* Fe2MnPd2Pt (space group P-1, no. 2): GGA-PBEsol magnetic moment 1.77 μB per atom
* VIr3 (space group Pm-3m), Mg substituting for V, 1 in 8: r²SCAN DOS near EF (about ±0.4 eV) 0.577 states/eV per atom
* dizirconium silicide (space group P-62m, no. 189): HSEsol calculated band gap 0.00 eV; vs experiment: Zr2Si (tetragonal, I4/mcm): band gap = 0 eV (metallic, no gap)
* Al4CoCu2(11-20) slab (space group R-3m, no. 166), 6.9 Å thick layer: DFT-LDA magnetic moment 0.00 μB per atom
* IrGe2 (space group Fm-3m), Ga substituting for Ge, 1 in 16: GGA-PBEsol DOS near EF (about ±0.4 eV) 0.468 states/eV per atom
* CoPt8 (space group I4/mmm), (100) surface, 8.2 Å film: GGA-PBEsol surface energy σ 2.43 J/m²
* Ba3NbO9Sn2 (space group P-3m1, no. 164): GGA-PBEsol ΔEf -2.53 eV per atom
* CN2Ti2V (space group I4/mmm, no. 139): GGA-PBEsol bulk modulus B0 303 GPa
* ω-titanium, substitutional La atom (14-fold site), 5.56% La doping: HSE03 DOS near EF (about ±0.4 eV) 0.830 states/eV per atom
* L12 Fe3Ga (space group Pm-3m, no. 221): r2SCAN+rVV10 magnetic moment 1.81 μB per atom
* Cd3Te4Zn (space group Pm, no. 6), In substituting for Cd (site 1 of 3), 1-in-12 replacement: r2SCAN+D4 (remark: doubtful) substitution energy E_sub 1.06 eV
* As2Sc5Se2 (space group Cmce, no. 64), Lu substituting for Sc (next to 4 As and 2 Se), 1-in-20 replacement: r2SCAN+SOC DOS near EF (about ±0.4 eV) 0.751 states/eV per atom
* C2Mo2NbW(001) slab (space group P2_1, no. 4), 18.2 Å thick layer: r2SCAN+D3(BJ) E_vac − EF 3.88 eV
* CaS2Sc (space group R-3m, no. 166): GGA-PBEsol DOS near EF (about ±0.4 eV) 0.396 states/eV per atom
* HgTe2Zn (space group P1, no. 1), neutral Hg vacancy (site 2 of 3), relative to the pure elements, supercell of 24 atoms: r2SCAN+SOC (remark: doubtful: it includes the strain energy of another functional's geometry) formation enthalpy 1.42 eV
* AgPt5(110) slab (space group P4/mmm, no. 123), 3.9 Å thick layer: r²SCAN calculated band gap 0.00 eV